According to r²SCAN ΔSCF on r²SCAN+rVV10 geometries, a C atom (in C10H8Co; bonded to H, 2 C and Co; one of 8 alike) of reacted CoCp2 (split into C10H8Co (on Ru) and 2 × H (on Ru)) on bare RuAl(110) (coverage 1.00 per nm²) (remark: its lab check passed, but had no case like this; other products may be lower) has a core-level C 1s binding energy (from the Fermi level, calibrated to one measured line) of 284.54 eV. At the r²SCAN+rVV10 level, free-standing SnO2(100) (α-PbO2-type parent phase, Pbcn, No. 60, thickness of 10 cation layers) (indices in the a, b, c = 4.7, 5.7, 5.2 Å setting, adsorbate-free) (remark: not checked against measurements; the k-mesh can miss a band edge) shows an ionisation energy (mean of both faces) of 8.29 eV, an electron affinity (mean of both faces) of 6.70 eV and a theoretical band gap (counting any surface states) of 1.60 eV. At the rev-vdW-DF2 on r²SCAN+rVV10 geometries level, Br/h-BN (one atom on a free-standing monolayer with a single B vacancy) (remark: r2SCAN+rVV10 missed the one such barrier measured; the atom probably desorbs more easily than it passes; partly strain, at r2SCAN+rVV10's lattice constant) shows a barrier to pass through the sheet from where it lands of 2.00 eV. According to PBEsol + defect scattering theory, off-center N on Si's site in Ta2Si (I4/mcm) (remark: not checked against measurements; spin-orbit coupling would change it) has a residual resistivity in the dilute limit (averaged over directions) of 39.0 μΩ cm per at.%. According to ωB97M-V//ωB97X-D3(BJ), gaseous HfCp2 (name: bis(cyclopentadienyl)hafnium) (remark: not checked against measurements; more diffuse functions might bind the anion more) has an anion vertical detachment energy of 0.07 eV. At the r²SCAN + T-matrix and Boltzmann transport level, a Sr_{C} center in diamond (C) (defect charge -1, spin moment 1 μB, phonon-electron scattering not included) (remark: this method missed its lab check on dopants that give free carriers; leaves out scattering by the defect's spin or reorientation; its structure depends on the supercell's size) shows a lattice thermal conductivity at 300 K (1e17 defects/cm³) of 2310 W/(m K), a lattice thermal conductivity at 300 K (1e18 defects/cm³) of 2110 W/(m K), a lattice thermal conductivity at 300 K (1e19 defects/cm³) of 1310 W/(m K) and a lattice thermal conductivity at 300 K (1e20 defects/cm³) of 364 W/(m K). At the HSE06 (relaxed in HSE06) level, F on O's site in amorphous In-Zn oxide (In:Zn = 5:1) (at an O site originally bonded to Zn at 1.97 Å, Zn at 2.01 Å, In at 2.16 Å, In at 2.18 Å, Fermi level at the conduction band minimum, against ½F2 and ½O2) (remark: a learned potential made the glass; not checked against measurements; one site in one model) shows a formation energy (charge +1) of -1.38 eV and a formation energy (charge -1) of 1.12 eV. According to PBEsol ΔSCF on HSE06 geometries, the mean line of the regular Si atoms inside the amorphous SiO2 in a stack of orthorhombic Hf0.5Zr0.5O2(100) on amorphous SiO2 (remark: one small model of the interface; the alloy is an ordered stand-in) has a core-level Si 2p binding energy (from the valence band maximum of orthorhombic Hf0.5Zr0.5O2, calibrated to one measured line) of 100.90 eV. At the r²SCAN+rVV10 level, rutile TiO2 ((110) film strained 25% of the way to the lattice of WO2, space group Imma, the ideal rutile cell's axes a ≤ b) (remark: this method missed its lab check; r2SCAN+rVV10 missed a lab check of how strain shifts anatase's soft mode; undoped rutile TiO2 comes out much too soft) shows a soft-mode frequency along a of 104 cm-1, a soft-mode frequency along b of 104 cm-1, a soft-mode frequency along c of 100 cm-1, a soft-mode share of the ionic permittivity along a of 0.19, a soft-mode share of the ionic permittivity along b of 0.19 and a soft-mode share of the ionic permittivity along c of 0.20. According to LAK on r²SCAN geometries, bulk Si (Fd-3m) containing B_Si defects at a site fraction of 1.56% (7.7×10²⁰ cm⁻³) (neutral dopants in a periodic supercell, undoped r2SCAN lattice parameters, without SOC) (remark: not checked against measurements) has a band velocity relative to the undoped band's (corrected for the array's band folding, at the Fermi surface) of 0.99, a spectral weight kept by the unfolded band (at the Fermi surface) of 99 %, a share of the band on B (at the Fermi surface) of 2.2 % and a share of the band on the replaced atom before doping (at the Fermi surface) of 1.6 %. According to a collision-limit estimate on ωB97M-V//PBE0-D3(BJ), the gas-phase reaction SnH2(PH3) → SnH2 + PH3 (remark: not checked against measurements) has a log10 of an upper bound on the high-pressure rate constant in s⁻¹ (200 °C) of 9.8, a log10 of an upper bound on the high-pressure rate constant in s⁻¹ (300 °C) of 10.9 and a log10 of an upper bound on the high-pressure rate constant in s⁻¹ (400 °C) of 11.6. According to r²SCAN+rVV10//rev-vdW-DF2, cleavage of iodine from surface-bound SiH2I2, with SiH2I and I both staying adsorbed, on tetragonal WSi2(112) terminated by silicon (remark: the same calculation in rev-vdW-DF2 missed its lab check) has an activation barrier from the adsorbed reactant of 0.23 eV and an energy of the transition state relative to the gas-phase reactant of -0.43 eV. At the RPBE ΔSCF on r²SCAN+rVV10 geometries level, an O atom (in C5O5W; bonded to C, and to 2 Mo of the surface) of the adsorbed product of the step W(CO)6 → W(CO)5* + CO* on bare Mo(110) (coverage 0.89 per nm²) (remark: its lab check passed, but had no case like this; the product may have lower forms) shows a core-level O 1s binding energy (from the Fermi level, calibrated to one measured line) of 531.30 eV. At the r²SCAN+rVV10//rev-vdW-DF2 level, CH2OH(a) → CH2(a) + OH(a) on the Si-terminated (111) surface of TiSi2 with the C54 structure (remark: not checked against measurements) shows a reaction energy (each species adsorbed separately) of -1.18 eV. According to B2GP-PLYP-D3(BJ)//ωB97X-D3(BJ), the MgH + H⁺ + 2e⁻ channel in the electron ionization of gas-phase MgH2 (remark: not checked against measurements) has a thermochemical threshold energy at 0 K of 16.45 eV. At the r²SCAN+rVV10 level, an antiparallel bilayer of WSe2 in AbA CbC stacking (registry given bottom first, anions in caps) (remark: not checked against measurements) shows an energy relative to AbA BaB stacking of 22.82 meV per unit cell.